Calculated properties

Q: What does HSE06 hybrid DFT give for La2Zn2Sn in Immm, #71?
A: The calculated Eg is 0.00 eV.

Q: What does Hartree-Fock give for CdZn2O3 in Imm2, #44?
A: The calculated Eg is 10.00 eV.

Task: estimate the LC-ωPBE result for Ge6SSeTe4 in P3m1, #156 ((0001) in-plane biaxial strain of -3%) (remark: doubtful: the k-points may have missed a band edge, or a crossing of bands).
Answer: calculated Eg 3.21 eV

Q: What does DD-RSH-CAM give for LuTaO4 in P2/c (+0.8% uniaxial strain along [010]) (remark: doubtful: the step to a band edge, which was taken from another method's bands, may not hold here)?
A: The calculated Eg is 7.27 eV.

Q: What does HSE06+D3(BJ) give for BiSb3STe5 in Pm, #6 (uniaxial strain ε = -1.2% along [001])?
A: The calculated Eg is 0.45 eV.

Task: estimate the DFT (PBEsol) result for InAl3N4 in Amm2.
Answer: calculated Eg 1.90 eV

Task: estimate the HSE06 hybrid DFT result for Cs2LiRhCl6 in P-3m1.
Answer: calculated Eg 3.50 eV

Task: estimate the DFT (PBEsol) result for GeSnSTe in C2/m.
Answer: calculated Eg 0.00 eV

Task: estimate the MS-B86bl result for YAl3 (yttrium trialuminide) in R-3m, #166.
Answer: calculated Eg 0.00 eV

Task: estimate the DFT (PBEsol) result for CaRu2GeAs in I4mm, #107 ((100) in-plane biaxial strain of -0.5%).
Answer: calculated Eg 0.00 eV

Q: What does SCAN give for LaIn2Al in P4/mmm, #123?
A: The calculated Eg is 0.00 eV.

Q: What does HSE06 hybrid DFT give for Hf2ZnC in P63/mmc, #194?
A: The calculated Eg is 0.00 eV.

Task: estimate the MS2 result for RbCuTe in P63/mmc, #194.
Answer: calculated Eg 0.75 eV

Task: estimate the TM result for ScGaAl2N4 in Cmmm (+2.4% uniaxial strain along [100], other dimensions held).
Answer: calculated Eg 2.06 eV

Q: What does HSE06 hybrid DFT give for HfZrO4 (HZO) in Pmmn, #59 (sheared by +0.75% between the [010] and [100] axes)?
A: The calculated Eg is 5.90 eV.

Task: estimate the HSE06 hybrid DFT result for Co4As2P2SeS3 in P1, #1.
Answer: calculated Eg 1.81 eV